Computed values

When Al4Cu (I4/m) (spin-orbit: if heavy) is calculated with phonons alone in r2SCAN, at 300 K, the phonon contribution to the electrical resistivity at 300 K is 4.58 μΩ-cm and the electronic mean free path ℓ at T = 300 K from r²SCAN, with any spin–orbit coupling correction included is 15.9 nm. When Ti2SeS3 (P-3m1) (element: Ti) is calculated with r2SCAN meta-GGA, the average Ti 2p3/2 screening shift is 0.19 eV. When Zr4O5N2 (Cc) (temperature: 300) is calculated with Boltzmann equation in PET-MAD, on a structure that the potential relaxed and DFT didn't, the MLIP-BTE ⟨κ_lat⟩ at 300 K is 7.21 W/m-K, the phonon thermal conductivity in the direction of highest conductivity at 300 K from Boltzmann transport calculations with an ML potential is 8.02 W/m-K, the min. principal κ_L (300 K, BTE, MLIP) is 6.68 W/m-K, the lattice thermal conductivity anisotropy ratio κ_max/κ_min at 300 K (BTE, machine-learned potential) is 1.20, the average lattice thermal conductivity without isotope scattering at 300 K from the Boltzmann transport equation with a machine-learned interatomic potential is 7.24 W/m-K and the average fractional linewidth Γ/ω at T = 300 K from the phonon BTE with an ML potential is 2.31 %. When Be2NiCo (P4/mmm) is calculated with r2SCAN meta-GGA, the electron-phonon resistivity at 300 K is 6 μΩ-cm. When TlCs2As4P3 (Cc) is calculated with r2SCAN+rVV10, the shear modulus μ is 5 GPa and the E is 14 GPa. When BiCuOTe (bismuth copper oxytelluride) (P4/nmm) is calculated with r2SCAN meta-GGA, the total magnetic moment per atom is 0.0 μB/atom. When Bi4Se2S (R-3m) is calculated with r2SCAN+rVV10, the bulk modulus K is 38 GPa. We ran r2SCAN meta-GGA on MgSiO3 (Pbca) and found that its shear modulus μ is 79 GPa and its E is 191 GPa. Measurements on MgSiO3 (Pbca) find a shear modulus of 75.4 GPa (enstatite). Measurements on MgSiO3 (phase not stated) find a Young's modulus of 90 GPa (ceramic). When Al2Be3Y3Si (P-62m) is calculated with r2SCAN meta-GGA, the total magnetic moment per atom is 0.0 μB/atom. When GaZnPS (P3m1) is calculated with r2SCAN meta-GGA, the ΔE_f is -0.7 eV atom⁻¹. We ran Boltzmann transport with scattering in proportion to the density of states (r2SCAN's bands fitted to HSE06's, with spin-orbit coupling) on Cd3MgSb8 (C222) (temperature: 300, bands: hse06, doping: 19) and found that its Seebeck coefficient α at 300 K for 10¹⁹ cm⁻³ electron doping with relaxation time τ ∝ 1/DOS is -72 μV/K and its p-type Seebeck coefficient S (10¹⁹ cm⁻³, 300 K, DOS-proportional scattering) is 103 μV/K. When TlSbO2 (C2/c) is calculated with Meep, on r2SCAN with the gap of HSE06, the wire grid polarizer contrast ratio at 248 nm is 42.3 dB and the TM transmittance of the wire-grid polarizer at 248 nm is 42 %. When infinite-layer CuCaO2 is calculated with HSE06 with spin-orbit coupling where it matters, averaged at 300 K (remark: without spin-orbit coupling), the average hole effective mass (HSE06) is 0.63 m_0. We ran G₀W₀@r2SCAN on HgAu3 (Pmma) and found that its τ_e at 2 eV (G₀W₀) is 15.3 fs, its electron IMFP at 2 eV (G0W0) is 15.3 nm, its electron IMFP at 5 eV (G0W0) is 2.9 nm, its G0W0 quasiparticle lifetime of holes 2 eV below the Fermi level is 25.7 fs and its hole IMFP at 2 eV (G0W0) is 10.0 nm. When SnCa2SiO4IBr (P-1) is calculated with r2SCAN+rVV10, the total magnetic moment per atom is 0.0 μB/atom. When V2TiC3 (C2/m) is calculated with r2SCAN meta-GGA, the bulk modulus K is 302 GPa. When calcite-type magnesium carbonate is calculated with rev-vdW-DF2, the ρ is 2.97 g cm⁻³ and the signed distance to the hull of all other phases (positive above) is -156 meV/atom. When it is measured, the density is 3 g/cm³ (magnesite). We ran r2SCAN meta-GGA on Al4IrMn (Pmmm) (no spin) and found that its ΔE_f is -0.5 eV atom⁻¹. We ran r2SCAN meta-GGA on a (1 1 1)-oriented surface of SnFe3 (Pm-3m) and found that its electron work function is 4.5 eV. We ran AMSET without the carriers' screening of phonons (r2SCAN's bands fitted to HSE06's, with spin-orbit coupling) on Ba2CeThAs4 (Imma) (temperature: 600, bands: hse06, carriers: holes, doping: 19) and found that its S (AMSET, p = 10¹⁹ cm⁻³, T = 600 K) is 410 μV/K, its (S²σ)_max for hole doping (AMSET, T = 600 K) is 19.4 μW/(cm K²), its doping-optimised p-type AMSET power factor along the most favourable axis at 600 K is 24.7 μW/(cm K²), its p-type power factor anisotropy at 600 K (AMSET, best-axis peak over worst-axis value at the same doping) is 1.6 and its p-type zT_max at 600 K for an assumed κ_lat is 0.63. We ran r2SCAN+rVV10 on In6Te11Se4 (Cm) and found that its ΔE_f is -0.4 eV atom⁻¹. We ran r2SCAN+rVV10 on KAg3Sn4Ge3Si3As12 (R3) and found that its total magnetic moment per atom is 0.0 μB/atom. We ran r2SCANh on V5MnO12 (Amm2) and found that its maximum local magnetic moment is 2.67 μ_B, its J_s is 0.54 T and its E(lowest non-FM order) − E(FM) is 5 meV per magnetic atom. We ran r2SCAN+rVV10 on Mn3VS4 (Pm-3m) and found that its V/N is 17 Å³/atom.